Calculated properties

When cubic Mn<sub>2</sub>OsSn (F-43m, no. 216) is calculated with LDA (remark: doubtful), the computed band gap E<sub>g</sub> is 0.00 eV. When orthorhombic BAl<sub>3</sub>P<sub>2</sub>As<sub>2</sub> (Pmm2, no. 25) is calculated with HSE06, the computed band gap E<sub>g</sub> is 1.53 eV.